When monoclinic CoY2F8 in C2/m is calculated with r²SCAN+U and HSE06, the low-frequency dielectric constant is 8.3.